Computed values

harmonic transition-state theory on rev-vdW-DF2 predicts that the elementary step CH₃OH* + * → CH₂OH* + H* on C54-TiSi₂(111) with Si termination (remark: this method missed its lab check on barriers) has a log10 of the forward rate constant in s⁻¹ at 200 °C of -0.8, a log10 of the forward rate constant in s⁻¹ at 300 °C of 1.4, a log10 of the forward rate constant in s⁻¹ at 400 °C of 3.1, a 300 °C reverse rate constant per site at unit coverages, log10(k/s⁻¹) of 2.7 and a reactive sticking coefficient at 300 °C (log10) of -11.2.
harmonic transition-state theory on RPBE//rev-vdW-DF2 gives the reaction Al(CH3CH(CH2)CH3)3* → Al(CH3CH(CH2)CH3)2* + CH3CH(CH2)CH3* on Al/Ni-terminated NiAl(110) precovered with 1.8 (Cp) per nm² (slab cell with a surface area of 1.64 nm²) (remark: an adsorbed state may be short-lived; the saddle has no imaginary mode on a rigid slab; getting through the layer probably has a higher barrier; may be too fast, as any rise to the separated fragments isn't counted; the reactant is unbound in this method, so this means little) a log10 of the forward rate constant in s⁻¹ at 200 °C of 5.4, a log10 of the forward rate constant in s⁻¹ at 300 °C of 6.4 and a log10 of the forward rate constant in s⁻¹ at 400 °C of 7.1.
harmonic transition-state theory on rev-vdW-DF2 gives the surface reaction AlH(CH₃)₂(ads) + ScI₃(ads) → AlH(CH₃)₂I(ads) + ScI₂(ads) on Al/Sc-terminated Al₃Sc(111) (remark: this method missed its lab check on barriers; the saddle is only one stage's, and another may be higher; DFT didn't follow the whole path) a log10 of the forward rate constant in s⁻¹ at 200 °C, per site at unit coverages of 2.9, a log10 of the forward rate constant in s⁻¹ at 300 °C, per site at unit coverages of 4.8, a log10 of the forward rate constant in s⁻¹ at 400 °C, per site at unit coverages of 5.9 and a 300 °C reverse rate constant per site at unit coverages, log10(k/s⁻¹) of 13.1.
harmonic transition-state theory on r²SCAN+rVV10//rev-vdW-DF2 predicts that the reaction MoCl5* + SiH3* → MoCl4* + SiH3Cl* on Si-terminated hexagonal MoSi2(10-11) (remark: the same calculation in rev-vdW-DF2 missed its lab check on barriers; the surface itself rearranges; close to its periodic image, so may depend on the cell's size; only an estimate, as no saddle converged) has a log10 of the forward rate constant in s⁻¹ at 200 °C, per site at unit coverages of -1.8, a log10 of the forward rate constant in s⁻¹ at 300 °C, per site at unit coverages of 0.8, a log10 of the forward rate constant in s⁻¹ at 400 °C, per site at unit coverages of 2.6 and a 300 °C reverse rate constant per site at unit coverages, log10(k/s⁻¹) of 5.1.